First-principles data

AgGaS2 [Amm2]
functional: PET-OMAD-S (machine-learned potential)
energy relative to the I-42d order: 134.3 meV/atom

In2PAs [Ama2]
functional: PBEsol+D3
remark: doubtful: it includes the strain energy of another functional's geometry
energy relative to the I-42d order: 2.382 meV/atom

Ag1 In1 S2 [Ama2, No. 40]
functional: DFT-PBE
remark: doubtful: it includes the strain energy of another functional's geometry
energy relative to the I-42d order: 46.71 meV/atom

P2 Si1 Zn1 [Pmn21, No. 31]
functional: revPBE
energy relative to the I-42d order: 76.78 meV/atom

Cu1 In1 Se2 [Pmn21, No. 31]
functional: DFT-PBE
energy relative to the I-42d order: 46.80 meV/atom

Cu1 Ga1 Se2 [P-4m2, No. 115]
functional: PET-OMAD-S (machine-learned potential)
energy relative to the I-42d order: 8.183 meV/atom

As2 Cd1 Ge1 [Pmm2, No. 25]
functional: PET-OMAD-S (machine-learned potential)
energy relative to the I-42d order: 52.41 meV/atom

ZnSnP2 [Pmn21]
functional: SevenNet-0+D3(BJ) (machine-learned potential)
energy relative to the I-42d order: 51.73 meV/atom